First-principles data

Crystal  Space group  Method  Result  expt.
intermetallic TaRuFeIn  F4̄3m  r2SCAN  density 12.50 g/cm³; mean distance to the nearest neighbour 2.693 Å; lattice constant a 6.219 Å; mean distance from the In site to its 8 nearest neighbours 2.693 Å  -
intermetallic W₇Ni  Im3̄m  PBEsol  density 18.44 g/cm³; mean distance to the nearest neighbour 2.700 Å; lattice constant a 6.235 Å; mean distance from the W site to its 8 nearest neighbours 2.700 Å  -
intermetallic Ni₃Ir₂PtCu₉  Cm  PBEsol  density 12.25 g/cm³; mean distance to the nearest neighbour 2.499 Å; lattice constant a 4.501 Å; lattice constant b 7.796 Å; lattice constant c 10.37 Å; β of the conventional cell 98.30 °  -
intermetallic PdCoNi₄  Pmmm  PBEsol  density 9.922 g/cm³; mean distance to the nearest neighbour 2.423 Å; lattice constant a 2.530 Å; lattice constant b 3.486 Å; lattice constant c 7.591 Å; mean distance from the Pd site to its 12 nearest neighbours 2.563 Å  -
SrTiV2O8  P-3m1  r2SCAN  density 3.452 g/cm³; mean distance to the nearest neighbour 1.797 Å; lattice constant a 5.499 Å; lattice constant c 6.712 Å; mean distance from the Ti site to its 6 nearest neighbours 1.940 Å  -
intermetallic LiBi  R3̄m  r2SCAN  density 7.476 g/cm³; mean distance to the nearest neighbour 3.056 Å; lattice constant a 3.460 Å; lattice constant c 13.88 Å; shortest distance from Bi to another atom 3.056 Å  LiBi (tetragonal, P4/mmm): density 7.43 g/cm³ (X-ray)
Ge3SeS5  R3  r2SCAN+D3(BJ)  density 4.178 g/cm³; mean distance to the nearest neighbour 2.410 Å; lattice constant a 5.951 Å; lattice constant c 17.77 Å; mean distance from the Ge site to its 6 nearest neighbours 2.427 Å  -
TiAsSe₄  P2/m  r2SCAN+D3(BJ)  density 5.343 g/cm³; mean distance to the nearest neighbour 2.558 Å; lattice constant a 6.009 Å; lattice constant b 3.503 Å; lattice constant c 6.478 Å; β of the conventional cell 90.93 °  -